InC$_{3}$Te [P$\bar{6}$m2], temperature: 300 by Boltzmann equation in r2SCAN+rVV10 => r2SCAN+vdW average phonon linewidth-to-frequency ratio at room temperature 0.9 %, off-diagonal share of the lattice thermal conductivity at room temperature from r2SCAN Boltzmann transport 1.00 %
Ag$_{2}$GaNbO$_{2}$(AsO$_{4}$)$_{2}$ [Pna2$_{1}$], temperature: 300 by Boltzmann equation in r2SCAN+rVV10 => r2SCAN+vdW average phonon linewidth-to-frequency ratio at room temperature 5.4 %, proportion of κ$_{lat}$ due to interband phonon tunnelling at room temperature (r2SCAN with vdW interactions) 70 %
BaSr$_{3}$In$_{5}$Ga$_{3}$Ge$_{15}$ [R3], temperature: 300 by Boltzmann equation in r2SCAN+rVV10 => r2SCAN+vdW average phonon linewidth-to-frequency ratio at room temperature 8.7 %
TlHg$_{3}$Cd$_{3}$SnAs$_{3}$Se$_{12}$ [R3] by Boltzmann equation in r2SCAN+rVV10 => r2SCAN+vdW average phonon linewidth-to-frequency ratio at room temperature 8.4 %
K$_{5}$InS$_{4}$ [Pbca], temperature: 300 by Boltzmann equation in r2SCAN+rVV10 => r2SCAN+vdW average phonon linewidth-to-frequency ratio at room temperature 5.2 %, proportion of κ$_{lat}$ due to interband phonon tunnelling at room temperature (r2SCAN with vdW interactions) 54 %
AgAlSe2 [P213], temperature: 300 by Boltzmann equation in r2SCAN+rVV10 => r2SCAN+vdW average phonon linewidth-to-frequency ratio at room temperature 17.9 %